Simulation summary

When ordered Cd₀.₅Zn₀.₅O (P3m1, #156) (-3% uniaxial strain along [0001], other dimensions held) is calculated with PBEsol, the minimum optical phonon frequency ω_min at the Γ point (imaginary modes negative) is 22.85 1/cm.

We ran MACE-MPA-0 (machine-learned potential) on ordered Hf₀.₂₅Ti₀.₇₅O₂ (Cm, #8) (+2.4% biaxial strain in the (001) plane) (remark: doubtful) and found that its strain energy E_s is 10.12 meV per atom and its mean in-plane normal stress in the tension-positive convention is 4.957 GPa.

We ran r2SCAN+D3(BJ) on W4Se7Te (Pm) (-1.6% biaxial strain in the (001) plane) and found that its calculated band gap is 1.10 eV.

When In₄Al₂P₃Sb₃ (P3m1, #156) (+0.75% uniaxial strain along [0001]) is calculated with MACE-MPA-0 (machine-learned potential), the mean atomic volume is 29.2 Å³ per atom.

We ran MACE-MPA-0 (machine-learned potential) on AlGaN2 (R-3m) and found that its G_H is 129.5 GPa, its polycrystalline Young's modulus (Hill) is 325.3 GPa, its elastic stiffness constant C11 is 456.1 GPa, its elastic stiffness constant C12 is 130.5 GPa, its elastic stiffness constant C13 is 82.79 GPa and its elastic stiffness constant C33 is 491.2 GPa.

We ran PBEsol on TiNbN₂ (Pmm2, #25) and found that its S-wave velocity of the polycrystalline material is 5.172 km s⁻¹ and its Debye temperature from elastic wave velocities is 790.5 K.

We ran PBE on Li₄AgBr₅ (R3̄m, #166) and found that its m_e* is 0.43 m0.

We ran vdW-DF2 on Li₃Cd (Fm3̄m, #225) (remark: without LO-TO splitting) and found that its top zone-centre optical mode is 359 1/cm.

We ran LDA on rutile-type RuO₂ and found that its density of states within about 0.2 eV of the Fermi energy is 0.547 states/eV per atom, its G_H is 89.29 GPa, its polycrystalline Young's modulus (Hill) is 244.5 GPa, its elastic stiffness constant C11 is 331.6 GPa, its elastic stiffness constant C12 is 306.8 GPa and its elastic stiffness constant C13 is 238.4 GPa.

When Ta₃FeS₆ (P6₃22, #182) (-1% uniaxial strain along [0001]) is calculated with PBEsol, the total magnetic moment per atom is 0.05 μB/atom.

When ordered Ti₀.₇₅Hf₀.₂₅ (P6₃/mmc, #194) (on the lattice of Ti3Al) is calculated with LAK, the calculated band gap is 0.00 eV.

We ran r²SCAN on RhCu₂Al₃ (Fmm2, #42) (at 10 GPa) and found that its density of states within about 0.2 eV of the Fermi energy is 0.242 states/eV per atom.

When TiPtS₂Se₂ (P3̄m1, #164) (on the lattice of SnPtS2Se2) is calculated with rev-vdW-DF2 (remark: doubtful), the density of states within about 0.2 eV of the Fermi energy is 0.192 states/eV per atom.

We ran PET-OMAD-S+D3(BJ) (machine-learned potential) on CuPt-ordered In2PAs (R3m) (+3% biaxial strain in the (0001) plane, other dimensions held) and found that its strain energy E_s is 21.23 meV per atom and its mean in-plane normal stress in the tension-positive convention is 4.026 GPa.

When MgZnTe2 (P3m1) (+1% biaxial strain in the (0001) plane) is calculated with HSE06, the calculated minimum vertical band gap is 2.031 eV.

We ran PBEsol on Ge₂HfN₄ (Pm, #6) (+1.5% biaxial strain in the (010) plane) and found that its a-axis length is 8.228 angstrom, its unit cell dimension b is 3.173 angstrom, its c-axis lattice parameter is 8.430 angstrom, its theoretical density is 6.379 g/cm3, its average distance from each atom to its closest neighbor is 1.890 angstrom and its shortest N–neighbor distance in the first coordination shell is 1.851 angstrom.

When FeB-type YNi is calculated with WC, the density of states within about 0.2 eV of the Fermi energy is 0.747 states/eV per atom.

When δ′-NbN (P6₃/mmc, #194) (started as P63/mmc) is calculated with r²SCAN, the density of states within about 0.2 eV of the Fermi energy is 0.182 states/eV per atom and the avg. Fermi velocity v_F is 4.625 10⁵ m/s.

When CoNi3Ge2Si2 (Pm) is calculated with r²SCAN, the formation energy from the elements is -0.35 eV per atom.

We ran MACE-MPA-0 (machine-learned potential) on Hf₂VNb₃N₆ (P3m1, #156) and found that its elastic stiffness constant C44 is 131.7 GPa, its Voigt-Reuss-Hill Poisson ratio ν_VRH is 0.345, its aggregate compressional wave velocity V_P is 6.277 km s⁻¹, its S-wave velocity of the polycrystalline material is 3.056 km s⁻¹ and its Debye temperature from elastic wave velocities is 461.1 K.

When ordered Cd₀.₅Zn₀.₅Se₀.₅Te₀.₅ (P3m1, #156) (-3% uniaxial strain along [1-100]) is calculated with PBE, the mean atomic volume is 29.1 Å³ per atom.

When AlB2-type HfB2 (P6/mmm) (-1.6% uniaxial strain along [0001]) is calculated with r²SCAN (remark: without LO-TO splitting), the top zone-centre optical mode is 804 1/cm.

When Pt4Na7Sb (R3m) (on the lattice of Pt4Bi7Sb) is calculated with PBE, the calculated band gap is 0.00 eV.

When ordered Sc₀.₅In₀.₅N (R3̄m, #166) (+1.5% biaxial strain in the (0001) plane) is calculated with PBEsol, the calculated band gap is 1.88 eV.